DFT-r2SCAN run on TaAg₄ in I4/m finished: elastic constant C33 = 165.8 GPa, elastic constant C44 = 50.08 GPa, polycrystalline Poisson's ratio ν (Hill average) = 0.380, longitudinal wave velocity of the polycrystalline aggregate = 3.933 km/s, shear sound speed (polycrystalline) = 1.731 km/s, Debye temperature derived from elastic moduli = 225.8 K
DFT-PBEsol run on Hf6MoAl in I4/mmm finished: elastic constant C33 = 157.6 GPa, elastic constant C44 = 83.27 GPa, polycrystalline Poisson's ratio ν (Hill average) = 0.308, longitudinal wave velocity of the polycrystalline aggregate = 3.983 km/s, shear sound speed (polycrystalline) = 2.097 km/s, Debye temperature derived from elastic moduli = 258.2 K
DFT-PBEsol run on RbScGeBr₆ in P312 finished: elastic constant C33 = 11.79 GPa, elastic constant C44 = 5.51 GPa, polycrystalline Poisson's ratio ν (Hill average) = 0.335, longitudinal wave velocity of the polycrystalline aggregate = 2.372 km/s, shear sound speed (polycrystalline) = 1.182 km/s, Debye temperature derived from elastic moduli = 120.0 K
DFT-HSE06 run on Ca₃TaNb₃N₈ in R3̄m finished: elastic constant C33 = 337.2 GPa, elastic constant C44 = 109.6 GPa, polycrystalline Poisson's ratio ν (Hill average) = 0.207
DFT-PBEsol run on BaSrTlInI₆ in R3 finished: elastic constant C33 = 14.56 GPa, elastic constant C44 = 4.08 GPa, highest Γ-point phonon frequency of the simulation cell = 117.1 cm^-1, ΔH_mix relative to BaSrTl₂I₆ (R3) and BaSrIn₂I₆ (R3) = 0.168 meV/atom, polycrystalline Poisson's ratio ν (Hill average) = 0.412, longitudinal wave velocity of the polycrystalline aggregate = 2.003 km/s
DFT-r2SCAN run on Cu2ZnBr4 in P-42m finished: elastic constant C33 = 38.45 GPa, elastic constant C44 = 17.82 GPa, polycrystalline Poisson's ratio ν (Hill average) = 0.325, longitudinal wave velocity of the polycrystalline aggregate = 3.004 km/s, shear sound speed (polycrystalline) = 1.528 km/s, Debye temperature derived from elastic moduli = 173.6 K
DFT-PBEsol run on Ti₃InAl₂ in P4/mmm finished: elastic constant C33 = 175.8 GPa, elastic constant C44 = 101.3 GPa, polycrystalline Poisson's ratio ν (Hill average) = 0.250, longitudinal wave velocity of the polycrystalline aggregate = 6.354 km/s, shear sound speed (polycrystalline) = 3.669 km/s, Debye temperature derived from elastic moduli = 474.9 K
DFT-PBEsol run on Au2AgAl in P4/mmm finished: elastic constant C33 = 151.8 GPa, elastic constant C44 = 59.81 GPa, polycrystalline Poisson's ratio ν (Hill average) = 0.402